Simulation summary

According to r2SCAN meta-GGA, a Ga atom (bonded to 4 O; 3.85 Å from the defect) at interstitial H (charge -1; as H on metal; nearest metals Zn at 1.7 Å, Zn at 1.8 Å, Zn at 2.9 Å, In at 3.0 Å and Ga at 3.6 Å) in low-density amorphous structure of InGaZnO4 at 5.24 grams per cubic centimetre (remark: not checked against measurements; a learned potential made the glass; usually not the lowest form at this charge; includes a lasting rearrangement of the glass; without the cell's charged background, about 0.2 eV higher per unit of positive charge; with the core hole its sign may differ) has an initial-state Ga 1s core-level shift (CLS) from the mean Ga binding energy in the defect-free film of 0.20 eV and an initial-state gallium 1s core-electron binding energy minus that of the same atom without the defect of 0.02 eV. At the r2SCAN with HSE06 band edges level, Ta in an interstitial position (Ta_i) in rutile TiO2 (remark: a lower state may be missing; a further charge may be stable) shows a lower end of the stable charge-state range of 4 e. At the r2SCAN+rVV10 level, wz-Ga0.75Sc0.25N with a cation-site B concentration of 4.17% (stress-free, one quasi-random Ga34Sc12B2N48 cell) (remark: not checked against measurements) shows a clamped static relative permittivity perpendicular to the c axis of 10.63 and a low-frequency dielectric constant for E ∥ c, clamped cell of 13.09. According to scalar-relativistic r2SCAN, a pair of neutral Be and La atoms in vacuum (lowest electronic state found, positive if the La end is positive) has a dipole at 1.5 Å internuclear separation of 5.39 D, a dipole at 1.6 Å internuclear separation of 5.56 D, a dipole at 1.8 Å internuclear separation of 3.74 D, a dipole at 2 Å internuclear separation of 5.58 D, a dipole at 2.2 Å internuclear separation of 4.41 D and a dipole at 2.4 Å internuclear separation of 3.09 D. At the RPBE//rev-vdW-DF2 level, the reaction Co(tmeda)Cl2(g) + 2 SiH3CH3(g) → CoSi2(s) + tmeda(g) + C2H4(g) + 3 H2(g) + 2 HCl(g) (tmeda: tetramethylethylenediamine) (remark: this method missed its lab check, putting depositions too far uphill) shows an E_elec(products) − E_elec(reactants) of 1.02 eV, a reaction free energy ΔG(T = 200 °C, pi = 1 bar for each gas) of -1.52 eV, a reaction free energy ΔG(T = 300 °C, pi = 1 bar for each gas) of -1.97 eV and a reaction free energy ΔG(T = 400 °C, pi = 1 bar for each gas) of -2.43 eV. At the ωB97M-V//r2SCAN+rVV10 level, BBr3 on hydroxylated α-Al2O3(0001) with 15.3 bridging OH per nm² (coverage 0.73 per nm², intact) (remark: not checked against measurements; a bond of the surface opens) shows an adsorption energy, defined as E(adsorbate/surface) − E(surface) − E(free adsorbate) of -1.64 eV. At the r2SCAN+rVV10 level, rs-GaN with 8.33 cation% Zn and 8.33 cation% Hf (stress-free, one quasi-random Ga40Zn4Hf4N48 cell) shows a mean net Bader charge of Ga of 1.74 e, a mean net Bader charge of Hf of 2.44 e, a mean net Bader charge of Zn of 1.20 e and a mean net Bader charge of N of -1.76 e. At the harmonic transition-state theory on rev-vdW-DF2 level, MoOI4* → MoI4* + O* on the Si-terminated Mo3Si(110) surface (remark: this method missed its lab check on barriers) shows a lg(k_fwd/s⁻¹) at 200 °C of 8.6, a lg(k_fwd/s⁻¹) at 300 °C of 9.3, a lg(k_fwd/s⁻¹) at 400 °C of 9.8, a lg(k_rev/s⁻¹) at 300 °C, site-normalised, unit coverages of 5.8 and a log10 of the reaction probability per incident gas molecule at 300 °C of 0.0. According to rev-vdW-DF2, the reaction CCH2CH2CH(O)CHC* + O* → CCH2CHCH(O)CHC* + OH* on the Ru(0001) surface has a C-H separation at the saddle point for the dissociating bond of 1.47 angstrom, a forming H-O bond distance at the TS of 1.33 angstrom, a magnitude of the TS imaginary frequency with the slab atoms held fixed of 1582 1/cm, a Bader charge on the adsorbate in the transition state (net) of -2.11 e and a ΔZPE‡ (forward) of -0.22 eV. According to r2SCAN on r2SCAN+rVV10 geometries, a C atom (bonded to 3 H and C; one of 2 alike) of intact adsorbed Hf(MeCp)2Me(OMe) on monoclinic HfO2(-111) hydroxylated to 2.3 bridged and 2.3 terminal OH groups/nm² (coverage 0.76 per nm²) has a ground-state Bader charge of C of 0.02 e, a C Bader charge (core-hole state, incl. hole charge) of -1.14 e, a Bader electrons gained by the adsorbate upon core-hole creation (overestimates the charge transfer) of 0.09 and a range of initial-state C 1s core-level shifts among like atoms (max − min) of 0.13 eV. At the r2SCAN+rVV10 level, the etch step (*O)2(*S)SiF + HF(g) + HF(g) → (*O)(*S)SiF2 + *OH + HF(g) (HF breaking the Si-O back bond, with a second HF as the proton's relay; S in place of one of the site's O neighbours) on hydroxylated low-cristobalite SiO2(101) with 4.9 non-geminal silanols per nm² (1.63 nm² cell) shows a new silicon–fluorine bond length in the product of 1.58 angstrom and a new oxygen–hydrogen bond length in the product of 0.96 angstrom. According to transition-state theory on rev-vdW-DF2//r2SCAN+rVV10, bis(ethylcyclopentadienyl)ruthenium adsorbed on a full inhibitor layer of methanesulfonic acid (bound by MeSO3H → CH3SO3* + ½ H2; 5.4 per nm²), less one molecule per cell, on bare Cu(111) (1.48 nm² cell) (remark: not checked against measurements; the reference layer relaxed to a lower form; with estimated vibrations) has an Arrhenius desorption activation energy of the intact molecule at 250 °C of 0.60 eV, a log10 of the molecular desorption rate constant in s⁻¹ at 150 °C of 11.0 and a log10 of the molecular desorption rate constant in s⁻¹ at 250 °C of 12.4.